DFT results

[MACE-MPA-0 (machine-learned potential)] Ag4SSe (P4mm) (remark: without LO-TO splitting): top zone-centre optical mode = 276 cm⁻¹